Calculated properties

compound & symmetry & method & 5s-projected electron count per In site in the occupied bands & occupied In 5s band centre relative to E$_{F}$ [eV] & 5p-projected electron count per In site in the occupied bands & occupied In 5p band centre relative to E$_{F}$ [eV] \\
\hline
InAu$_{4}$Mg$_{2}$La & R-3m & r2SCAN & 1.5 & -5.64 & 2.8 & -3.61 \\